DFT results

With r2SCAN on r2SCAN+rVV10 geometries, we obtain for a slab model of the orthorhombic Pbcn ZrO2 (111) surface (free-standing, 5 cation layers) (indexed with a = 5.0 Å, b = 5.6 Å, c = 5.2 Å, coverage of 4 H2O per 48 Å² on each surface) (remark: the same calculation in r2SCAN+rVV10 missed its lab check; the Pbcn crystal isn't quite a minimum; the bare film is only metastable) a reaction energy per H2O taken up by the bare film (negative if exothermic) of -1.246 eV.
Calculations on a free-standing (100) film of 8 cation layers cut from tetragonal (P42/nmc) Hf0.5Zr0.5O2 (indexed on a 3.6 × 3.6 × 5.2 Å cell, Hf and Zr in alternate planes, with 3 × (O replaced by 2 F) on each face per 37 Å² cell) with LDA on r2SCAN+rVV10 geometries (remark: not checked against measurements; the bare film is only metastable; it may have no barrier to the lower form; only metastable) yield a reaction energy relative to the bare film per O replaced by 2 F, consuming HF and releasing H2O (negative if favorable) of -2.058 eV.